DFT results

Within RPBE, P substituting for Sc at the Σ5 (210)[001] symmetric tilt grain boundary in L12 Al3Sc (0.89 solute atoms per nm²) (remark: not checked against measurements) is found to have a most-stable-site segregation energy, bulk Al$_{3}$Sc same-site reference, negative when bound of -1.21 eV.